r²SCAN gives the monoclinic LaCuSe2(111) surface (space group P21/c) a surface energy per unit area of 0.49 J/m2.
r²SCAN+rVV10 gives the (131) surface of Tl3AlCl6 (space group Cmc21) a surface energy per unit area of 0.18 J/m2.
r²SCAN+rVV10 gives the trigonal Ca3Bi2(01-12) surface (space group P-3m1) a surface energy per unit area of 0.62 J/m2.
r²SCAN+rVV10 predicts that the orthorhombic Ba3ZnO4(111) surface (space group Pnma) (remark: perhaps lowered by a distortion) has a surface energy per unit area of 0.72 J/m2.
r²SCAN gives the (102) surface of SrCdBi2 (space group I4/mmm) a surface energy per unit area of 0.49 J/m2.
r²SCAN+rVV10 gives the trigonal ordered In0.5Al0.5S(0001) surface (space group P3m1) a surface energy per unit area of 0.08 J/m2.
r²SCAN predicts that the rhombohedral Mn2InCr3Se8(0001) surface (space group R-3m) has a surface energy per unit area of 0.51 J/m2.
r²SCAN predicts that the tetragonal Sc2NiIn8(113) surface (space group P4/mmm) (no spin) has a surface energy per unit area of 0.65 J/m2.